r2SCAN meta-GGA gives YbFeRhGe2 (I-4m2) a sizes of spin moments (with spin-orbit coupling, Fe) of 2.70 μB.
r2SCAN+U predicts that Ba2NpO2(PO4)2 (C2/m) has a net moment of 0.1 μB/atom.
r2SCAN+rVV10 predicts that C5H6ClN3 (P2_1/c) has an electron density of states mass of 4.4 m_e, an effective density of conduction states at 300 K of 2.3e+20 per cm³, a distance to the next conduction band of 0.00 eV, a hole mass of 30 m_e, a hole density of states mass of 16 m_e and an effective density of valence states at 300 K of 1.7e+21 per cm³.
r2SCAN meta-GGA predicts that Hf4MnNiP2 (Pm) has an electrons per atom (filled shells, Hf 5d) of 3.2, a band centre from the Fermi level (filled shells, Hf 5d) of -2.29 eV, an electrons per atom (filled shells, Mn 3d) of 5.8, a band centre from the Fermi level (filled shells, Mn 3d) of -2.29 eV, an electrons per atom (filled shells, Ni 3d) of 8.8 and a band centre from the Fermi level (filled shells, Ni 3d) of -2.42 eV.